First-principles data

r2SCAN run on CdGeBrCl5, two-dimensional structure (remark: doubtful) finished: E_vac − E_CBM = 4.94 eV
LDA run on GeSiCSn(11-20) surface (P3m1, No. 156), film thickness 3.7 Å finished: E_vac − E_CBM = 4.31 eV
r2SCAN run on MgGe5O6, sheet (remark: doubtful) finished: E_vac − E_CBM = 3.05 eV
revPBE run on YScInN3(11-20) surface (P3m1, No. 156), film thickness 8.4 Å finished: E_vac − E_CBM = 2.27 eV
WC run on Ge3Sn(11-20) surface (P3m1, No. 156), H-terminated 6.2 Å slab finished: E_vac − E_CBM = 3.04 eV
PBE run on In3Al2As2Sb3(100) surface (Imm2, No. 44), film thickness 6.7 Å finished: E_vac − E_CBM = 4.56 eV
PBE run on hexagonal La2O3(0001) surface (P-3m1, No. 164), film thickness 6.2 Å finished: E_vac − E_CBM = 1.77 eV; vs measured: La2O3 (P-3m1): electron affinity 1.9 eV
HSEsol run on Zn2SSe(10-10) surface (P6_3mc, No. 186), film thickness 6.8 Å finished: E_vac − E_CBM = 3.79 eV